First-principles data

compound	space group	case	functional	remark	result
beta-Si₃N₄	P6₃/m	(Ge_Si + O_N) complex, in its lowest form at each charge	HSE	not checked against measurements	relaxation volume in charge state +1 with the Fermi level at the valence band maximum 2.9 Å³; relaxation volume for q = +1, EF at the CBM 5.1 Å³; strain derivative of the defect formation energy, dE_f/dε, for biaxial tension in the (001) plane, q = +1, EF at the VBM -68 meV/%; rate of change of the formation energy with uniaxial-stress tensile strain along [100], q = +1, Fermi energy at the valence band edge, lowest value over orientations -27 meV/%; upper limit over orientations of the formation energy vs. tensile strain slope, uniaxial stress along [100], charge +1, Fermi energy at the valence band edge -10 meV/%
reaction SiH₃Cl* → SiH₂Cl* + H* on Si-terminated tetragonal MoSi₂(112) precovered with 1.8 C₆H₆ per nm²	-	1.65 nm² cell	r2SCAN+rVV10//rev-vdW-DF2	the same calculation in rev-vdW-DF2 missed its lab check on clean surfaces' barriers; DFT didn't follow the whole path	forward activation barrier from the adsorbed reactant 0.40 eV; Ea,app (from the gas-phase reactant) -0.02 eV
bare (101) surface of anatase TiO₂	-	surface Ti atom (bonded to 6 O, and to O of the adsorbate; 1.4 Å below the adsorbate-free surface's top heavy atom) beside adsorbed atomic O, coverage 0.86 per nm²	HSE06 ΔSCF on r2SCAN+rVV10 geometries	less sure for a transition metal in a compound	Ti 2p3/2 core-level shift with respect to the substrate line 0.14 eV
bare NiSi(010), in the setting Pnma, whose b is the shortest axis	-	F atom (in F4Ta; bonded to Ta; one of 3 alike) of reacted TaF5 (split into F4Ta (on Si) and F (on Si)), coverage 0.89 per nm²	PBEsol ΔSCF on r2SCAN+rVV10 geometries	its lab check passed, but had no case like this; the thin slab distorts; the surface is metastable, as it has a lower form; other products may be lower	EB(F 1s) (EF = 0, calibrated to one experimental line) 685.16 eV
2H polytype of MoS₂ (P63/mmc) with titanium replacing 12.5% of the molybdenum (2.3×10²¹ dopant atoms per cm³)	-	bulk layered crystal, periodic array of neutral dopants, at the undoped r2SCAN+rVV10 lattice, no spin-orbit coupling	r2SCAN on r2SCAN+rVV10 geometries	the same calculation in HSE06 missed its lab check	c-axis optical effective mass of the pure host with the Fermi level rigidly shifted to give the same hole density 1.63 mₑ; rigid-band in-plane (⊥ c) optical effective mass of the undoped host at the same hole density 0.929 mₑ
SiH₃SiH₂ adsorbed at Co/Si-terminated CoSi(100) with 0.6 nm⁻² of pre-adsorbed iPr-dad	-	1.56 nm² cell, iPr-dad: 1,4-diisopropyl-1,4-diazabutadiene	optB88-vdW//rev-vdW-DF2	the same calculation in rev-vdW-DF2 missed its lab check on clean surfaces	E_f (vs. SiH₄(g), H₂(g)) -2.33 eV
gas-phase dissociative ionization e⁻ + VCl3(OtBu) → VCl2(OtBu) + Cl⁺ + 2 e⁻	-	-	B2GP-PLYP-D3(BJ)//ωB97X-D3(BJ)	not checked against measurements	Eth (thermochemical, 0 K) 16.28 eV
amorphous InGaZnO_x (In/Ga/Zn molar ratio 4/1/1)	-	O atom (neighbours Ga at 1.85 Å (which has 4 O), Zn at 2.00 Å (5 O), In at 2.24 Å (5 O); 2.35 Å from the defect) at an O vacancy with one H 4.0 Å away (charge 0; as H on metal; the missing O was bonded to 3 In and 1 Ga; the metals nearest to the vacant site are In at 1.8 Å, In at 1.9 Å, In at 2.5 Å, In at 3.3 Å and In at 3.4 Å)	HSE06 on r2SCAN geometries	not checked against measurements; a learned potential made the glass; it may ionize in a larger cell; this form is never the stable one in HSE06	¹⁷O isotropic hyperfine coupling constant -62.1 MHz; principal ¹⁷O HFCC (smallest in magnitude) -49.9 MHz; principal ¹⁷O hyperfine coupling constant of intermediate magnitude -50.3 MHz; oxygen-17 principal hyperfine parameter A of largest magnitude -86.2 MHz